Simulation summary

We ran r2SCAN+rVV10 on monoclinic K3InH2F4 in C2/m (remark: doubtful) and found that its electron effective mass m* is 1.56 m_0. When AlGa4NP4 in P1 is calculated with GGA-PBEsol (remark: doubtful), the electron effective mass m* is 0.34 m_0. We ran DFT-LDA on trigonal In6Se5S in P3m1 (remark: doubtful: the gap is so narrow that the bands may be inverted) and found that its electron effective mass m* is 0.06 m_0. When BaBi2S6 in P-31m is calculated with TASK, the electron effective mass m* is 0.82 m_0. We ran r2SCAN meta-GGA on Ba2SrLu4O9 in R32 (at 5 GPa) and found that its electron effective mass m* is 0.56 m_0. We ran r2SCAN meta-GGA on monoclinic zinc tungstate (at 10 GPa) and found that its electron effective mass m* is 1.45 m_0. We ran r2SCAN meta-GGA on orthorhombic copper(I) dicyanamide in Pnma (at 12 GPa) and found that its electron effective mass m* is 0.67 m_0. We ran r2SCAN+D3(BJ)+SOC on monoclinic C6H3I3 in C2/c and found that its electron effective mass m* is 0.87 m_0. When tetragonal K3Mg2F7 in I4/mmm (-3% (001) biaxial strain) is calculated with r2SCAN meta-GGA, the electron effective mass m* is 0.63 m_0. We ran GGA-PBEsol on orthorhombic NaLi3ZrSe2S2 in Cmm2 (remark: doubtful) and found that its electron effective mass m* is 1.04 m_0. We ran EV93 on CS2 in Pbcn (at 1.5 GPa) (remark: doubtful) and found that its electron effective mass m* is 1.33 m_0. We ran GGA-PBEsol on CdIn2SiO6 in R3 (R3 order with 62% unlike pairs) and found that its electron effective mass m* is 0.20 m_0. We ran HSE06+D3(BJ) on monoclinic C8H10P2 in P21/c (at 4 GPa) (remark: doubtful) and found that its electron effective mass m* is 1.54 m_0. When tetragonal AgCuAlInSe4 in I-4 is calculated with HSE06 hybrid DFT, the electron effective mass m* is 0.13 m_0. We ran r2SCAN meta-GGA on Hf2ZrTiO8 in C2/m (remark: doubtful) and found that its electron effective mass m* is 1.19 m_0. We ran HSE06 hybrid DFT on MgAg2ZrSe4 in I-4 (+3.6% biaxial strain in the (001) plane, other dimensions held) and found that its electron effective mass m* is 0.69 m_0.